According to GGA-PBEsol, Ti4WRu3 (space group P4/mmm, No. 123) has a calculated bandgap energy of 0.00 eV. According to mBEEF, hexagonal lanthanum(III) oxide (space group P-3m1, No. 164) (-0.75% strain applied along the [1-100] axis) has a calculated bandgap energy of 4.36 eV. Experiment gives unstrained La2O3 (P-3m1) a band gap of 5.5 eV. At the HISS level, Pt3Al (space group P-6m2, No. 187) (lattice fixed to that of Au3Al) shows a calculated bandgap energy of 0.00 eV. According to RS-DDH, Ti3GeO8 (space group P-4m2, No. 115) has a calculated bandgap energy of 6.87 eV. According to vdW-DF3-opt1, RbCo2P2 (space group I4/mmm, No. 139) has a calculated bandgap energy of 0.00 eV. According to LDA, Hg2SeTe (space group P3m1) (+2.25% uniaxial strain along [1-100], other dimensions held) has a calculated bandgap energy of 0.00 eV. According to r2SCAN+SOC, CuHg2AlTe4 (space group I-42m, No. 121) has a calculated bandgap energy of 0.26 eV. At the HISS+SOC level, CdZn3Te4 (space group P3m1, No. 156) shows a calculated bandgap energy of 1.86 eV. At the GGA-PBEsol level, Ba2AgCuBi2 (space group P-6m2, No. 187) shows a calculated bandgap energy of 0.00 eV. According to HSE, TiMoN2 (space group Amm2) has a calculated bandgap energy of 0.00 eV. According to r²SCAN, Ga5Al3P8 (space group R3m, No. 160) has a calculated bandgap energy of 1.71 eV. According to HSE, SrSnO3 (strontium tin oxide) (space group Cmcm, No. 63) (-1.6% strain applied along the [100] axis) has a calculated bandgap energy of 4.22 eV. In the lab, SrSnO3 (Pnma) shows an optical gap of 3.88 eV (298 K, direct allowed transition, undoped, UV-visible absorption).